DFT results

At the transition-state theory on rev-vdW-DF2//r2SCAN+rVV10 level, the reaction HfCp2Cl2 → C10H9Cl2Hf* + H* (by C-H scission; HfCp2Cl2 = dichlorobis(cyclopentadienyl)hafnium) at a full inhibitor layer of butanethiol (bound by BuSH → C4H9S* + ½ H2; 6.1 per nm²), less one molecule per cell, on bare tungsten(110) (cell footprint 1.48 nm², gas pressure set to 10 Pa) (remark: not checked against measurements; assumes that the H is carried off; the inhibitors move aside, over an unknown barrier; the reference layer relaxed to a lower form; with estimated vibrations) shows a log10 of the net rate per site in s⁻¹, ignoring competing reactions (150 °C) of -27.4, a log10 of the net rate per site in s⁻¹, ignoring competing reactions (250 °C) of -22.5 and a log10 of the net rate per site in s⁻¹, ignoring competing reactions (350 °C) of -19.2.
According to transition-state theory on optB88-vdW//r2SCAN+rVV10, the reaction MoO2Cl2 → MoO2Cl* + Cl* at a full inhibitor layer of bis(dimethylamino)dimethylsilane (bound by SiMe2(NMe2)2 + H* → SiC4H12N* + C2H7N; 1.7 per nm²), less one molecule per cell, on a-HfO2 with an OH site density of 6.7 sites/nm² (cell footprint 1.19 nm², gas pressure set to 10 Pa) (remark: not checked against measurements; from a constrained structure, not a true saddle; in the adsorbed product the ligand only bridges to the surface; no saddle was found; one patch of a glass that a learned potential made; the product can fall back, so it assumes a further step that takes 1 s; with estimated vibrations) has a log10 of the net rate per site in s⁻¹, ignoring competing reactions (250 °C) of -1.1, a log10 of the net rate per site in s⁻¹, ignoring competing reactions (400 °C) of -3.6 and a log10 of the net rate per site in s⁻¹, ignoring competing reactions (550 °C) of -5.4.
According to transition-state theory on rev-vdW-DF2//r2SCAN+rVV10, the reaction HfCp(OMe)3 → Hf(C5H5)(OMe)2* + OMe* (HfCp(OMe)3 = (cyclopentadienyl)trimethoxohafnium) at a full inhibitor layer of acetylacetone (enol) (bound by Hacac → C5H7O2* + ½ H2; 2.7 per nm²), less one molecule per cell, on bare Cu(111) (1.48 nm² cell, gas at 10 Pa) (remark: not checked against measurements; a lower path may exist; the inhibitors move aside, over an unknown barrier; the product can fall back, so it assumes a further step that takes 1 s; with estimated vibrations) has a log10 of the net rate per site in s⁻¹, ignoring competing reactions (150 °C) of -19.0, a log10 of the net rate per site in s⁻¹, ignoring competing reactions (250 °C) of -18.5 and a log10 of the net rate per site in s⁻¹, ignoring competing reactions (350 °C) of -18.1.
At the transition-state theory on ωB97M-V//r2SCAN+rVV10 level, the reaction OMe* + HfCl4 → Cl* + HfCl3(OMe) on α-cristobalite SiO2(101) with a surface OCH3 density of 4.9 nm⁻² (cell footprint 1.63 nm², gas pressure set to 10 Pa) (remark: r2SCAN+rVV10 missed its lab check on sticking probabilities) shows a log10 of the net rate per site in s⁻¹, ignoring competing reactions (150 °C) of -5.5, a log10 of the net rate per site in s⁻¹, ignoring competing reactions (250 °C) of -4.4, a log10 of the net rate per site in s⁻¹, ignoring competing reactions (350 °C) of -4.0 and a log10 of the net rate per site in s⁻¹, ignoring competing reactions (450 °C) of -3.7.
According to transition-state theory on r2SCAN+rVV10, the reaction Co(C5H5)* + H2 → CoH(C5H5)* + H* (with that H on an atom that held the fragment) on TiN(111), with a full layer of O in the places of the next N, and H on one O in three, carrying the product of O-H* + CoCp2 → O-Co(C5H5)* + CpH (cell footprint 0.93 nm², gas pressure set to 10 Pa) (remark: not checked against measurements; the precursor's own reaction is doubtful; the product can fall back, so it assumes a further step that takes 1 s; the reference surface isn't in its lowest form; with estimated vibrations) has a log10 of the net rate per site in s⁻¹, ignoring competing reactions (150 °C) of -15.1, a log10 of the net rate per site in s⁻¹, ignoring competing reactions (250 °C) of -14.5, a log10 of the net rate per site in s⁻¹, ignoring competing reactions (350 °C) of -14.1 and a log10 of the net rate per site in s⁻¹, ignoring competing reactions (450 °C) of -13.9.
At the transition-state theory on ωB97M-V//r2SCAN+rVV10 level, the reaction SiH3Cl → SiH3* + Cl* (with one of the surface's OH pulled off it and onto the Si in the product's settled form, so that the unit has no bond to the surface) on a-Al2O3 with an OH site density of 7.2 sites/nm² (cell footprint 1.11 nm², gas pressure set to 10 Pa) (remark: r2SCAN+rVV10 missed its lab check on sticking probabilities; a lower path may exist; a product has no bond to the surface, and might desorb; includes a surface proton's move; one patch of a glass that a learned potential made; the product can fall back, so it assumes a further step that takes 1 s; the slab has a lower form; with estimated vibrations) shows a log10 of the net rate per site in s⁻¹, ignoring competing reactions (150 °C) of -4.2, a log10 of the net rate per site in s⁻¹, ignoring competing reactions (250 °C) of -4.1, a log10 of the net rate per site in s⁻¹, ignoring competing reactions (350 °C) of -5.6 and a log10 of the net rate per site in s⁻¹, ignoring competing reactions (450 °C) of -6.7.
According to transition-state theory on r2SCAN+rVV10, the reaction Ru(EtCp)2 → C14H17Ru* + H* (by C-H scission; Ru(EtCp)2 = bis(ethylcyclopentadienyl)ruthenium) at a full inhibitor layer of (3-aminopropyl)triethoxysilane (bound by APTES → SiC9H22NO3* + ½ H2; 1.3 per nm²), less one molecule per cell, on bare ruthenium(0001) (cell footprint 1.57 nm², gas pressure set to 10 Pa) (remark: not checked against measurements; a higher saddle may lie on the way; assumes that the H is carried off; with estimated vibrations) has a log10 of the net rate per site in s⁻¹, ignoring competing reactions (150 °C) of 4.2, a log10 of the net rate per site in s⁻¹, ignoring competing reactions (250 °C) of 4.1 and a log10 of the net rate per site in s⁻¹, ignoring competing reactions (350 °C) of 4.1.